LiBa3LuSi2N6 [Cc]
functional: r2SCANh
heat of formation: -1.23 eV per atom

K3Mn2H2Cl5 [Immm]
functional: r2SCAN+rVV10
V/N: 21.3 Å³ per atom

In7P5Te3 [R3m], (10-17) surface
functional: r2SCAN+rVV10
remark: may be polar
specific surface energy: 0.78 J m-2

KMgHfF7 [Cmcm]
functional: r2SCAN+U, scaled to measurement
photoluminescence (PL) emission energy of divalent manganese from r2SCAN with a Hubbard U correction: 2.16 eV

Sr2TaMoO6 [I4/m]
functional: r2SCAN+U
largest site-resolved magnetic moment: 1.66 μ_B
magnetization: 0.00 T
ferromagnetic stabilization energy relative to the lowest competing magnetic order: -47 meV per magnetic atom

CuGePS [Pca21]
functional: the study of doping limits (r2SCAN, against HSE06's band edges)
p-type Fermi-level pinning energy above the valence-band maximum: -0.52 eV
n-type Fermi-level pinning position below the conduction band edge: 0.15 eV

Nd5NSe4 [C2/m], (201) surface
functional: DFT-r2SCAN
specific surface energy: 0.71 J m-2

Re8Al9Ge7 [P4mm]
functional: DFT-r2SCAN
D_calc: 10.84 g/cm³
formation energy with respect to competing phases: 27 meV per atom
cohesive energy (E_coh): 5.24 eV per atom
N(EF): 0.26 per eV per atom

ordered Hf0.75Ti0.25C [Pm-3m]
functional: DFT-r2SCAN
V/N: 12.0 Å³ per atom

Al2VO4 [Imma]
functional: DFT-r2SCAN
net magnetization: 0.00 μB/atom

Ti3Al7 [C2/m], (11-2) surface
functional: DFT-r2SCAN
work function Φ: 4.38 eV

GdCuHg30Se8S24 [Cm]
functional: r2SCAN+rVV10
D_calc: 7.55 g/cm³
formation energy with respect to competing phases: 60 meV per atom
cohesive energy (E_coh): 2.24 eV per atom

Li4C24O15N4H24Te [P1]
functional: r2SCAN+D4
B0: 22 GPa

Be2Sc2Al4O11 [C2/c]
functional: DFT-r2SCAN
heat of formation: -3.23 eV per atom

Mg3Ge3V2O12 [R3]
functional: r2SCAN+U (on a learned potential's structures, which DFT didn't relax again where its forces were small, with any size correction from that potential's own relaxations)
Em (Cu_i, lowest-barrier path): 0.76 eV

TiNb2MoO10 [P2_1/m]
functional: rev-vdW-DF2
net magnetization: 0.00 μB/atom

Ba3SrZr2Nb2O12 [R-3]
functional: DFT-r2SCAN
heat of formation: -3.25 eV per atom

Li6TaSb17O48 [C2/m], (11-1) surface
functional: DFT-r2SCAN
specific surface energy: 0.83 J m-2

La2LuZr4S10 [C2/m]
functional: DFT-r2SCAN
V/N: 21.5 Å³ per atom

Ti3O [P-31c], (11-22) surface
functional: r2SCAN+rVV10
specific surface energy: 2.20 J m-2

CaTi2MoN4 [P6_3/mmc]
functional: DFT-r2SCAN
net magnetization: 0.00 μB/atom

Zr6RuO [P-1]
functional: DFT-r2SCAN
V/N: 19.2 Å³ per atom

Bi6RhThO8(NO3)8 [Cm], (021) surface
functional: r2SCAN+rVV10
remark: perhaps lowered by a distortion
specific surface energy: 0.32 J m-2

Ti2GeO6 [Ibam]
functional: DFT-HSE06
calculated minimum direct band gap: 5.67 eV
calculated band gap with SOC: 5.67 eV